Q: What does derived from HSE06, and from the Bethe-Salpeter equation (on r2SCAN's bands, from G0W0's gap), with any spin-orbit correction give for SnO(SO4) in C2/c?
A: The E_opt (lowest bright exciton, with any SOC correction) is 5.29 eV.

Task: estimate the derived from HSE06, and from the Bethe-Salpeter equation (on r2SCAN's bands, from G0W0's gap), with any spin-orbit correction result for Nb₆Ca₄O₁₉ in I23.
Answer: E_opt (lowest bright exciton, with any SOC correction) 3.54 eV

Task: estimate the derived from HSE06, and from the Bethe-Salpeter equation (on r2SCAN's bands, from G0W0's gap), with any spin-orbit correction result for GaScZnO₄ in P4₁22 (gap: G0W0).
Answer: E_opt (lowest bright exciton, with any SOC correction) 5.38 eV

Task: estimate the derived from HSE06, and from the Bethe-Salpeter equation (on r2SCAN's bands, from G0W0's gap), with any spin-orbit correction result for B1 BaO.
Answer: E_opt (lowest bright exciton, with any SOC correction) 3.62 eV

Task: estimate the derived from the Bethe-Salpeter equation (on r2SCAN's bands, from G0W0's gap), with any spin-orbit correction result for Ca2Si5N8 in Cc.
Answer: E_opt (lowest bright exciton, with any SOC correction) 5.55 eV

Q: What does derived from HSE06, and from the Bethe-Salpeter equation (on r2SCAN's bands, from G0W0's gap), with any spin-orbit correction give for V2O3(SeO4)2 in C2/c?
A: The E_opt (lowest bright exciton, with any SOC correction) is 3.23 eV.

Q: What does derived from HSE06, and from the Bethe-Salpeter equation (on r2SCAN's bands, from G0W0's gap), with any spin-orbit correction give for SnO₅Se in C2/c (gap: G0W0)?
A: The E_opt (lowest bright exciton, with any SOC correction) is 4.38 eV.

Q: What does derived from HSE06, and from the Bethe-Salpeter equation (on r2SCAN's bands, from G0W0's gap), with any spin-orbit correction give for TiHf₂O₆ in P4₂/mnm?
A: The E_opt (lowest bright exciton, with any SOC correction) is 4.44 eV.